Simulation summary

Q: What does RPBE//rev-vdW-DF2 give for the (021) surface of ZrSi2 [Cmcm] (outer planes as cut: Si/Si/Si/Zr at depths of 0.0/0.9/1.3/2.0 Å, axes: 3.7 × 14.8 × 3.7 Å) (remark: not checked against measurements; the surface reconstructs far from this termination)?
A: The specific surface energy (at mid-range chemical potentials) is 1.45 J/m2.

Q: What does r2SCAN+rVV10 give for a free-standing (100) film of 6 cation layers cut from non-polar orthorhombic (Pbcn) HfO2 (indexed on a 4.9 × 5.7 × 5.2 Å cell, with 2 H2O taken up on each face per 30 Å² cell) (remark: this method missed its lab check)?
A: The specific surface energy (mean of both faces, relative to the crystal and free H2O at 0 K) is -0.03 J/m2 and the mean H$_2$O uptake energy per molecule, relative to the adsorbate-free film (negative if downhill) is -2.201 eV.